{"compound": "hydroxylated (0001) surface of wurtzite ZnO with 5.6 bridging OH groups per nm²", "system": "surface O atom (bonded to Zn, and to C of the adsorbate; accepting an H bond from O; 0.7 Å above the adsorbate-free surface's top heavy atom) beside intact adsorbed Mo(CO)6, 0.92 nm⁻² coverage", "method": "r2SCAN ΔSCF on r2SCAN+rVV10 geometries", "remark": "its lab check passed, but had no case like this; the slab has an unscreened polarization field; a bond of the surface opens", "final-state contribution to the O 1s core-level shift relative to the substrate peak [eV]": 0.60}